Simulation summary

aqueous reaction Si(NH2)2(OH)-NH2 + F⁻ + NH4⁺ (Si–N cleavage, silicon nitride cluster model), 3 more waters included explicitly, 1 mol dm⁻³ etchant with its components already associated, proceeds associatively
functional: r²SCAN-D4/SMD//B3LYP-D4
remark: this method missed its lab check
Gibbs energy of the reactant complex relative to the separated reactants (25 °C): 3.5 kJ/mol
Gibbs energy of the first transition state relative to the separated reactants (Si-F forms, 25 °C): 29.0 kJ/mol
Gibbs energy of the intermediate relative to the separated reactants (adduct, 25 °C): -24.7 kJ/mol
Gibbs energy of the second transition state relative to the separated reactants (Si-N breaks, 25 °C): -2.4 kJ/mol
Gibbs energy of the product complex relative to the separated reactants (25 °C): -65.5 kJ/mol

bare WC(0001), ending in W, ordered monolayer of the carboxylic acid C13H26O2 (R-COOH → RCOO* + ½ H2, R = dodecyl), 3.9 molecules per nm², 2 per cell
functional: rev-vdW-DF2
remark: not checked against measurements; a carboxylate has bent over, and binds through its carbon too
reaction energy per molecule (from the uncoated surface and the gas, negative if favourable): -2.88 eV
reaction energy per area (from the uncoated surface and the gas, negative if favourable): -11.3 eV/nm²

niobium subnitride (space group P-31m), rhodium diffusing by the vacancy mechanism, on the Nb sublattice, in a pair with one Nb vacancy
functional: PBEsol on r²SCAN geometries
remark: not checked against measurements; activation energies built on it missed their lab check
migration barrier (within the (001) plane): 3.05 eV
upper bound on the migration barrier (in all three dimensions): 3.24 eV
top of the highest hop in which the guest moves (above the lowest guest-vacancy pair): 2.12 eV

the gas-phase ligand exchange Sn(CH3)4 + Si(CH3)3(N(CH3)2) → Sn(N(CH3)2)(CH3)3 + Si(CH3)4
functional: r²SCAN-D4//ωB97X-D3(BJ)
remark: not checked against measurements
activation enthalpy at 298 K (from separated reactants, singlet path): 201.1 kJ/mol

amorphous Ga-Zn oxide (Ga:Zn = 1:1), O atom (neighbours Ga at 1.89 Å (which has 3 O), Zn at 1.92 Å (4 O), Zn at 2.05 Å (4 O), Ga at 2.29 Å (5 O); 2.84 Å from the defect) at an O vacancy holding one H (charge 0; as H on metal; the missing O was bonded to 3 Ga; nearest metals Ga at 1.9 Å, Ga at 2.0 Å, Ga at 2.4 Å, Zn at 2.9 Å and Zn at 3.4 Å)
functional: HSE06 on r²SCAN geometries
remark: not checked against measurements; a learned potential made the glass; it may ionize in a larger cell; this form is never the stable one in HSE06
isotropic ¹⁷O hyperfine coupling: -49.8 MHz
principal ¹⁷O hyperfine value (smallest in size): -41.9 MHz
principal ¹⁷O hyperfine value (middle in size): -42.4 MHz
principal ¹⁷O hyperfine value (largest in size): -65.1 MHz

rhombohedral barium metatitanate (space group R3m), point defect Au_Ti
functional: G0W0@r²SCAN + r²SCAN relaxation energies
remark: spin-orbit coupling matters here, and is left out; less sure for a partly filled d or f shell; the host's gap is unsure; not converged with the cell's size; not checked against measurements
transition level above valence band (-2/-3): 2.89 eV

gaseous Mg(NHMe)(NEtMe), name: (ethylmethylamido)(methylamido)magnesium
functional: binary-encounter-Bethe (BEB) theory on Hartree-Fock orbitals with an ωB97M-V threshold
remark: not checked against measurements
electron-impact ionization rate coefficient (Maxwellian electrons, kT = 2 eV): 9.7e-16 m³/s
electron-impact ionization rate coefficient (Maxwellian electrons, kT = 3 eV): 5.6e-15 m³/s
electron-impact ionization rate coefficient (Maxwellian electrons, kT = 5 eV): 3e-14 m³/s
electron-impact ionization rate coefficient (Maxwellian electrons, kT = 10 eV): 1.4e-13 m³/s

antipolar orthorhombic Pbca HfO2 with an yttrium cation fraction of 12.5% and a compensating oxygen-vacancy concentration of 3.12% of O sites, epitaxially strained to the (111) plane of the polar phase at +2% biaxial strain, in its own lowest-energy orientation, single Hf28Y4O62 SQS
functional: r²SCAN+rVV10
volume per cation site: 34.41 Å³
mean in-plane stress (positive if tensile): 5.4 GPa

nickel monoaluminide (space group Pm-3m), randomly distributed S_Al substitutional defects, 12% of Al sites, equivalent to 6.1 per 100 total lattice sites
functional: LDA on PBEsol geometries
remark: many defects may have changed form on relaxing; not fully relaxed
density of states at the Fermi level: 0.38 states/(eV atom)

reconstructed clean C54-TiSi2(001) after adsorption of 3.8 N per nm², surface unit cell of 1.57 nm²
functional: r²SCAN+rVV10
remark: a rebuilt layer, which a real surface needn't reach
mean Bader charge before the modification (surface Ti bonded to 1 N of the added atoms): 1.25 e
mean Bader charge after the modification (surface Ti bonded to 1 N of the added atoms): 1.32 e
mean length of the intact back bonds to Si, Ti before the modification (surface Ti bonded to 1 N of the added atoms): 2.696 Å
mean length of the intact back bonds to Si, Ti after the modification (surface Ti bonded to 1 N of the added atoms): 2.697 Å

a free-standing (01-11) film of 6 cation layers cut from hexagonal (P-3m1) La2O3, indexed on a 3.9 × 3.9 × 6.1 Å cell, 2×1 cell, with 3 HF taken up on each face per 55 Å² cell
functional: r²SCAN+rVV10
remark: not checked against measurements
mean cation Bader charge in cation layer 1 (counted from the surface, mean of both faces): 2.16 e
mean cation Bader charge in cation layer 2 (counted from the surface, mean of both faces): 2.09 e
mean cation Bader charge in cation layer 3 (counted from the surface, mean of both faces): 2.08 e

Q³ α-cristobalite SiO2(101) surface (4.9 SiOH nm⁻²), band of the antisymmetric Si-O stretch of O bonded to two Si (one mode per cell) at the reacting site before the step O-SiMe3* + ZrCp(NMe2)3 → O-Zr(C5H5)(NMe2)2* + SiMe3(NMe2) (earlier: SiMe3(NMe2) binds at O-H and loses NMe2 as HNMe2), 1.6 nm² supercell
functional: rev-vdW-DF2
mean length of the stretching bonds: 1.640 Å

atomic H on the N-terminated ε-TaN(10-11) surface, H areal density 1.2 nm⁻², minimum-energy site
functional: rev-vdW-DF2
largest displacement of a host atom: 0.04 Å
strain energy of the host lattice: 0.05 eV

a-In–Ga–Zn–O with cation ratio In:Ga:Zn = 2:1:3, O atom (bonded to 4 Zn; 3.24 Å from the defect) at an O vacancy (charge 0; the missing O was bonded to 2 In and 1 Zn; nearest metals In at 1.7 Å, In at 2.2 Å, Zn at 2.4 Å, In at 3.0 Å and In at 3.1 Å)
functional: r²SCAN
remark: such values missed their lab check; a learned potential made the glass
quadrupole coupling C_Q of ¹⁷O: 2.91 MHz
field-gradient asymmetry η: 0.55

fcc Rh Σ7(321)[-111] symmetric tilt GB with Ti solute, dopant on Rh site, 3.7 dopant atoms/nm²
functional: r²SCAN + Landauer transport
remark: this method missed its lab check on pure metals' clean boundaries; the solute hardly binds there; the solute's site lies off the boundary plane; may not be converged
specific resistance added to the clean boundary's: 0.127 fΩ m²
specific resistance: 0.630 fΩ m²
mean electron reflection probability: 59.3 %
Landauer conductance per area: 0.9411 ×10¹⁵ S/m²

a-In–Ga–Zn–O with cation ratio In:Ga:Zn = 2:1:1, O atom (bonded to 1 In and 2 Ga; 3.49 Å from the defect) at an O vacancy holding one H (charge -1; as H on metal; the missing O was bonded to 1 In, 1 Ga and 1 Zn; nearest metals Ga at 1.5 Å, In at 1.9 Å, Zn at 2.4 Å, Ga at 3.4 Å and Ga at 3.6 Å)
functional: r²SCAN
remark: such values missed their lab check; a learned potential made the glass; it may ionize in a larger cell; metals trap two of the electrons, and in HSE06 such forms are almost never as stable as charge +1
quadrupole coupling C_Q of ¹⁷O: 5.11 MHz
field-gradient asymmetry η: 0.59

magnesium and tantalum co-doped GaN, rocksalt phase, at 8.33% and 4.17% of the cation sites, respectively, fully relaxed Ga42Mg4Ta2N48 supercell, one special quasi-random structure
functional: r²SCAN+rVV10
mean Bader charge of Ga: 1.75 e
mean Bader charge of Ta: 2.68 e
mean Bader charge of Mg: 1.72 e
mean Bader charge of N: -1.79 e

amorphous In-Zn oxide (In:Zn = 1:2), O atom (bonded to 1 In and 3 Zn; 2.88 Å from the defect) at an O vacancy holding one H (charge -1; as H on metal; the missing O was bonded to 4 Zn; nearest metals Zn at 1.7 Å, Zn at 1.8 Å, Zn at 2.3 Å, Zn at 3.2 Å and Zn at 3.4 Å)
functional: HSE06 on r²SCAN geometries
remark: such values missed their lab check; a learned potential made the glass; it may ionize in a larger cell; metals trap two of the electrons, and in HSE06 such forms are almost never as stable as charge +1; includes a lasting rearrangement of the glass
quadrupole coupling C_Q of ¹⁷O: -2.81 MHz

a-In–Ga–Zn–O with cation ratio In:Ga:Zn = 1:2:1, O atom (neighbours Ga at 1.85 Å (which has 5 O), Zn at 1.94 Å (4 O), In at 2.27 Å (5 O)), quenched structure 6, no defects, broadening of 1 eV, energy axis shifted so the ZnO peak matches experiment
functional: r²SCAN with half a core hole
remark: such values missed their lab check; a learned potential made the glass
onset of the O K-edge absorption (where the cross-section reaches 0.25 Mb): 531.63 eV
centroid of the O K-edge absorption (over 528 to 548 eV): 538.41 eV
peak energy of the O K-edge absorption (the only peak): 537.3 eV

Ru2Si (space group Pnma), N_i–V_Ru center, vacancy on the 4c Ru site whose nearest neighbor is Si at 2.44 Å, in a hole beside the vacant site
functional: GGA-PBEsol
remark: not checked against measurements
formation energy relative to that of N's most stable site (extreme Ru-rich limit, where a native defect costs no energy): 1.22 eV
formation energy relative to that of N's most stable site (extreme Si-rich limit, where a native defect costs no energy): 0.54 eV
formation energy relative to that of N's most stable site (chemical potentials midway between their two extremes): 0.88 eV

bare Mo(110) substrate, ordered monolayer of the sulfonic acid C10H5F17O3S (R-SO3H → RSO3* + ½ H2, R = 1H,1H,2H,2H-perfluorodecyl), 2.86 × 10¹⁴ molecules/cm², 1 per cell
functional: optB88-vdW on rev-vdW-DF2 geometries
remark: not checked against measurements
reaction energy per molecule (from the uncoated surface and the gas, negative if favourable): -3.67 eV

adsorbed SiH3N(CH3)2 on CoSi(100) (mixed Co/Si termination, N(CH3)2 precoverage 3.4 nm⁻²), 1.17 nm² surface supercell
functional: rev-vdW-DF2
remark: the layer rearranges into a higher form than its reference, and a lower one may exist; it may split as it lands
shortest bond from adsorbate N to surface Si: 2.06 Å
shortest bond from adsorbate Si to surface Co: 2.22 Å
shortest bond from adsorbate Si to surface Si: 2.70 Å
shortest bond from adsorbate H to surface Co: 1.50 Å
C-N bond length within the adsorbate: 1.47 Å
N-Si bond length within the adsorbate: 1.85 Å

reaction AlH3(N(CH3)3)* → AlH3* + N(CH3)3* on Al/Ir-terminated IrAl(110) precovered with 6.8 Cl per nm², 1.02 nm² surface supercell
functional: r²SCAN+rVV10//rev-vdW-DF2
remark: the same calculation in rev-vdW-DF2 missed its lab check on clean surfaces' barriers
energy of the transition state less that on the clean surface, both relative to the gas: 0.63 eV

aqueous-phase reaction of OH⁻ with GeH2(GeH3)-GeH3 (Ge cluster model) that breaks the Ge-Ge bond, 1 explicit waters beyond the reactants, c(etchant) = 1 mol/L, direct, no adduct
functional: LC-ωPBE-D3(BJ)/SMD//B3LYP-D4
remark: this method missed its lab check; with so few waters the separated reactants lie too high, so the etchant seems too reactive
Gibbs energy of the reactant complex relative to the separated reactants (25 °C): 27.4 kJ/mol
Gibbs energy of the intermediate relative to the separated reactants (with the bond broken and a new group on the center, 25 °C): 68.0 kJ/mol
Gibbs energy of the second transition state relative to the separated reactants (H transfer, 25 °C): 98.6 kJ/mol
Gibbs energy of the product complex relative to the separated reactants (25 °C): 41.1 kJ/mol